| formula | method | highest zone-centre vibration of the computed cell [cm⁻¹] |
|---|---|---|
| rutile-type ZrO₂ | DFT (PBEsol) | 767.8 |